Relaxed structures from a DFT study of an O vacancy holding one H in amorphous In-Ga-Zn oxide (In:Ga:Zn = 10:1:1)

They can include metastable forms and reference structures, such as a clean host or a free molecule. Learned potentials proposed many of the starting structures, and made any amorphous part.

A periodic cell (Ga6HIn60O104Zn6, net moment 1 μB), relaxed in r2SCAN:
177
Lattice="13.4252 0 0 0 13.4252 0 0 0 13.4252" pbc="T T T"
In 10.395 3.212 0.238
O 11.462 12.389 0.196
O 5.828 0.251 0.354
O 12.365 3.812 0.439
In 0.364 2.268 0.6
In 8.977 5.972 0.585
O 1.869 0.434 0.738
O 0.769 6.127 0.723
O 9.934 1.298 0.891
O 3.122 9.259 0.868
O 10.861 6.907 0.993
In 2.549 7.177 0.996
In 3.918 13.215 1.199
In 6.241 2.182 1.316
In 3.008 3.621 1.425
O 0.936 11.053 1.444
O 3.796 5.501 1.467
In 5.823 5.854 1.48
O 4.186 1.988 1.649
In 12.336 10.525 1.64
In 7.254 12.65 1.61
O 9.416 4.244 1.75
O 10.379 9.69 1.724
In 5.395 9.806 1.861
In 12.923 5.058 1.999
In 11.122 0.114 2.064
O 1.12 3.543 2.227
O 12.992 1.22 2.273
O 7.788 6.254 2.439
O 5.422 11.927 2.382
O 6.183 3.961 2.515
O 5.48 7.694 2.469
O 7.355 9.654 2.717
O 9.008 12.38 2.739
In 0.931 13.05 2.707
O 7.231 1.085 2.752
In 2.226 9.992 2.772
O 2.827 12.171 2.843
In 11.09 7.82 2.852
O 2.204 7.734 3.006
O 12.35 12.122 3.017
O 12.751 9.034 3.083
Ga 7.411 7.885 3.245
In 8.153 4.29 3.344
In 9.197 10.371 3.397
O 12.532 6.393 3.541
O 4.215 9.799 3.672
O 12.043 3.743 3.751
O 9.318 8.175 3.92
O 1.865 1.168 3.995
In 0.341 2.549 4.008
O 10.698 0.732 4.148
In 8.624 0.647 4.16
Zn 5.242 3.937 4.209
In 3.939 7.751 4.252
In 0.547 7.937 4.446
In 4.245 11.892 4.373
O 1.57 9.747 4.73
O 8.996 2.912 4.759
O 4.494 5.734 4.755
Zn 10.964 2.589 4.871
O 4.744 0.512 4.989
O 0.976 4.322 4.957
O 6.913 7.58 5.008
O 10.3 10.973 5.04
In 11.64 12.485 5.089
O 6.909 4.488 5.201
Ga 3.134 1.363 5.3
O 3.924 3.138 5.355
In 12.557 5.223 5.353
O 0.196 12.618 5.408
In 2.69 5.028 5.676
O 2.265 7.099 5.716
O 12.549 1.864 6.042
O 8.057 9.871 5.994
O 5.536 11.432 5.955
O 8.154 13.215 5.961
In 8.721 7.924 6.061
O 2.884 12.136 6.098
O 13.094 7.086 6.152
Ga 8.17 3.65 6.331
In 5.931 6.249 6.315
O 4.577 8.128 6.307
In 1.131 10.93 6.349
In 6.114 9.49 6.414
In 6.192 13.422 6.419
O 11.047 4.28 6.485
O 10.535 7.246 6.475
O 2.162 1.619 6.867
O 12.824 9.814 6.88
In 9.295 11.225 6.895
In 0.443 0.474 7.056
O 8.539 5.238 7.209
Ga 11.977 8.241 7.177
H 7.871 2.47 7.299
In 4.836 3.066 7.397
O 10.958 12.485 7.43
In 2.72 8.036 7.513
O 3.12 4.649 7.67
O 7.033 7.593 7.724
In 11.993 2.958 7.819
O 0.206 4.317 7.757
In 3.963 11.513 7.772
O 5.723 4.939 8.029
In 10.461 5.766 7.954
O 2.373 10.02 8.006
O 10.385 9.597 8.137
Zn 12.051 11.012 8.241
O 0.431 12.14 8.18
O 5.452 13.106 8.331
O 5.61 10.21 8.376
In 1.809 3.068 8.456
O 12.117 7.154 8.749
O 8.411 11.899 8.681
O 0.11 1.76 8.897
O 10.689 1.756 8.983
In 7.533 5.755 9.021
O 3.725 2.449 9.075
In 0.386 5.811 9.096
O 4.037 7.351 9.094
In 9.838 13.275 9.155
O 1.395 7.614 9.281
Zn 6.622 11.694 9.25
O 11.024 4.367 9.5
In 4.077 5.275 9.524
In 5.919 8.505 9.542
O 9.364 6.713 9.614
O 3.226 12.178 9.636
In 1.389 11.167 9.786
In 4.266 0.578 9.92
In 9.656 8.894 9.942
O 12.711 10.342 10.009
O 7.807 3.971 10.132
O 1.928 4.563 10.199
In 9.519 2.917 10.394
O 6.265 6.62 10.464
O 7.659 9.249 10.527
In 12.361 1.335 10.569
In 13.097 8.351 10.583
O 11.285 12.934 10.731
O 8.747 0.79 10.814
In 2.986 8.095 10.808
O 5.745 1.688 10.868
In 10.927 5.887 11.026
O 13.096 6.132 11.11
O 4.594 9.388 11.062
O 6.239 11.908 11.153
O 4.517 4.33 11.295
O 11.112 7.96 11.275
O 1.505 9.462 11.281
O 2.904 1.101 11.417
Zn 3.138 2.991 11.43
In 6.432 3.711 11.673
O 9.941 10.318 11.738
O 10.865 2.186 11.818
In 12.049 11.294 11.848
O 0.85 12.021 11.767
In 6.94 0.471 11.962
Zn 7.25 7.125 11.956
Ga 4.93 10.888 12.079
O 0.144 1.31 12.194
In 7.892 10.576 12.171
Ga 1.627 0.192 12.315
O 9.782 4.81 12.347
In 1.218 5.297 12.26
O 2.73 6.77 12.321
In 10.035 0.169 12.523
O 3.564 11.796 12.927
O 7.393 2.479 13.036
O 1.99 3.477 12.995
O 8.549 7.873 13.057
O 12.521 9.653 13.087
In 1.838 10.532 13.067
O 8.258 12.489 13.095
O 6.884 5.502 13.152
In 10.538 8.707 13.204
O 6.164 10.266 13.369

A periodic cell (Ga6HIn60O104Zn6, net moment 1 μB), relaxed in HSE06:
177
Lattice="13.4252 0 0 0 13.4252 0 0 0 13.4252" pbc="T T T"
In 10.428 3.234 0.241
O 11.441 12.434 0.164
O 5.812 0.249 0.359
O 12.391 3.8 0.461
In 0.389 2.266 0.582
In 8.977 5.976 0.583
O 1.889 0.428 0.717
O 0.791 6.117 0.724
O 9.961 1.327 0.884
O 3.039 9.233 0.85
O 10.838 6.934 0.988
In 2.557 7.168 0.992
In 3.921 13.198 1.187
In 6.217 2.191 1.32
In 3.026 3.637 1.389
O 3.816 5.506 1.452
In 5.84 5.859 1.512
O 0.939 11.058 1.451
O 4.177 1.999 1.636
In 7.25 12.678 1.607
O 9.411 4.246 1.735
O 10.395 9.696 1.737
In 12.352 10.504 1.667
In 5.464 9.813 1.908
In 11.153 0.131 2.03
In 12.975 5.037 1.996
O 13.025 1.21 2.24
O 1.156 3.531 2.216
O 5.447 11.921 2.389
O 6.189 3.963 2.531
O 7.812 6.25 2.458
O 5.505 7.695 2.499
O 7.251 1.112 2.724
O 7.393 9.63 2.748
O 8.984 12.379 2.728
In 0.949 13.045 2.662
In 11.09 7.801 2.845
In 2.244 9.988 2.754
O 2.844 12.176 2.828
O 2.234 7.711 3.015
O 12.355 12.131 2.995
O 12.746 8.997 3.076
In 8.163 4.28 3.334
Ga 7.454 7.868 3.278
In 9.221 10.385 3.381
O 12.529 6.358 3.505
O 4.208 9.797 3.65
O 12.082 3.702 3.753
O 9.355 8.184 3.943
O 1.849 1.139 4.008
In 0.381 2.547 3.988
In 8.625 0.644 4.131
O 10.694 0.72 4.108
Zn 5.259 3.947 4.243
In 3.954 7.752 4.259
In 0.574 7.923 4.404
In 4.227 11.885 4.381
O 1.535 9.755 4.691
O 9.016 2.93 4.755
O 4.503 5.742 4.785
Zn 10.978 2.559 4.866
O 4.716 0.489 5.028
O 1.003 4.312 4.962
O 6.96 7.575 5.035
O 10.26 11.009 5.048
In 11.622 12.484 5.06
O 6.935 4.51 5.197
Ga 3.121 1.367 5.311
In 12.574 5.188 5.316
O 3.917 3.135 5.366
O 0.151 12.593 5.443
In 2.701 5.04 5.69
O 2.279 7.105 5.742
O 5.524 11.409 5.943
O 8.119 13.252 5.914
O 12.51 1.855 6.072
O 13.095 7.058 6.066
In 8.743 7.98 6.078
O 8.048 9.892 6.056
O 2.873 12.071 6.089
Ga 8.168 3.644 6.325
In 5.958 6.259 6.322
O 4.598 8.132 6.297
In 1.11 10.909 6.341
In 6.183 13.38 6.423
O 11.089 4.321 6.5
In 6.116 9.495 6.451
O 10.524 7.295 6.552
O 2.11 1.591 6.855
O 12.815 9.791 6.903
In 9.284 11.259 6.927
In 0.391 0.455 7.07
Ga 12.062 8.181 7.138
H 7.814 2.441 7.255
O 8.558 5.19 7.259
In 4.845 3.072 7.405
O 10.94 12.509 7.447
In 2.75 8.036 7.525
O 3.113 4.639 7.676
O 7.039 7.588 7.734
In 11.99 2.967 7.825
O 0.214 4.302 7.789
In 3.932 11.499 7.774
O 5.719 4.953 8.027
In 10.465 5.77 7.965
O 2.356 10 7.998
O 10.31 9.716 8.216
Zn 12.012 10.997 8.249
O 0.42 12.12 8.176
O 5.402 13.086 8.308
In 1.801 3.041 8.426
O 5.579 10.203 8.391
O 8.332 12.054 8.616
O 12.167 7.154 8.731
O 0.089 1.753 8.904
O 10.675 1.786 8.99
O 3.7 2.42 9.04
In 7.542 5.763 9.029
In 0.403 5.78 9.128
O 4.038 7.354 9.111
In 9.826 13.31 9.159
O 1.409 7.582 9.285
Zn 6.595 11.695 9.266
O 11.028 4.395 9.513
In 4.07 5.285 9.501
O 9.377 6.73 9.617
In 5.929 8.514 9.565
O 3.191 12.179 9.62
In 1.364 11.174 9.787
In 4.24 0.57 9.895
In 9.642 8.904 9.969
O 12.706 10.35 10.031
O 7.825 3.987 10.153
O 1.932 4.539 10.207
In 9.537 2.94 10.4
O 6.289 6.642 10.457
In 13.099 8.352 10.521
O 7.655 9.319 10.503
In 12.354 1.333 10.578
O 11.271 12.947 10.727
O 8.75 0.814 10.847
O 5.76 1.638 10.811
In 2.979 8.1 10.816
In 10.927 5.911 11.03
O 13.098 6.131 11.11
O 4.594 9.367 11.082
O 4.525 4.308 11.236
O 6.226 11.891 11.179
O 11.135 7.978 11.266
O 1.495 9.461 11.267
O 2.917 1.102 11.412
Zn 3.086 3.009 11.38
In 6.402 3.639 11.609
O 10.877 2.209 11.816
O 9.924 10.313 11.773
O 0.852 12.023 11.769
In 12.02 11.301 11.854
In 6.923 0.457 11.963
Zn 7.22 7.085 11.998
Ga 4.93 10.858 12.108
O 0.165 1.323 12.177
In 7.883 10.584 12.184
Ga 1.635 0.192 12.297
In 1.22 5.314 12.258
O 2.728 6.767 12.313
O 9.818 4.83 12.363
In 10.016 0.198 12.524
O 3.562 11.759 12.945
O 7.314 2.472 13.024
O 1.99 3.497 12.986
O 8.567 7.86 13.029
O 12.499 9.694 13.116
In 1.81 10.528 13.059
O 8.24 12.502 13.095
O 6.882 5.51 13.192
In 10.54 8.715 13.207
O 6.17 10.232 13.389
